When orthorhombic CeGa (Cmcm) is calculated with r2SCAN meta-GGA, the electronic density of states at the Fermi level N(E_F) is 1.07 per eV per atom.
When tetragonal SrMg₆Cu₂ (P4/mmm) is calculated with r2SCAN meta-GGA, the electronic density of states at the Fermi level N(E_F) is 0.44 per eV per atom.
When La3Mg5Ag2 (P4/mbm) is calculated with r2SCAN meta-GGA, the electronic density of states at the Fermi level N(E_F) is 0.66 per eV per atom.
We ran r2SCAN meta-GGA on Hf2Pd3Pt (P4mm) and found that its electronic density of states at the Fermi level N(E_F) is 0.57 per eV per atom.
When cubic LaMg₂Zn (F-43m) is calculated with r2SCAN meta-GGA, the electronic density of states at the Fermi level N(E_F) is 0.44 per eV per atom.
We ran r2SCAN+U on tetragonal BaLaFe₂O₆ (P4/mmm) and found that its electronic density of states at the Fermi level N(E_F) is 0.10 per eV per atom.
When cubic Sr₂MnScO₆ (Fm-3m) is calculated with r2SCAN+U, the electronic density of states at the Fermi level N(E_F) is 0.26 per eV per atom.
When monoclinic Ba₂In₂Ga (C2/m) is calculated with r2SCAN meta-GGA, the electronic density of states at the Fermi level N(E_F) is 0.54 per eV per atom.